Simulation summary

DFT (r2SCAN) gives Ni in the symmetric tilt Σ3(112)/[11̄0] GB of fcc Rh (area per solute atom of 0.71 nm²) (remark: not checked against measurements) a FS segregation energy with the solute in its most stable site on either fracture surface, substitutional site in bulk Rh as zero (negative = bound) of -0.30 eV.

DFT (r2SCAN) predicts that Mg at the coincidence interface of Rh(111) with β-Si3N4(0001) (one solute atom per 1.56 nm², matched at 25:3 surface cells, rotated by 30°, Si3N4 strained by 2% and 2%) (remark: not checked against measurements; an idealized interface, with no sites tried inside the Si3N4; the host has moments that may be an artifact; the fracture surfaces are metastable) has a solute segregation energy to the free Rh fracture surface relative to a substitutional site in bulk Rh (negative if bound) of -0.73 eV.

DFT (r2SCAN) gives Ni segregant at the Ta-terminated Rh(111)/WC-type TaN(0001) coincidence interface (interfacial solute density of one atom per 1.00 nm², 16:13 surface cells in coincidence at 13.9°, TaN side strained by 1.5% and 1.5%) (remark: not checked against measurements; an idealized interface, with no sites tried inside the TaN; the host has moments that may be an artifact; the conductor would break within itself first) a surface segregation energy E_seg^surf relative to substitution in bulk Rh, solute on the TaN fracture surface (negative if bound) of -0.49 eV.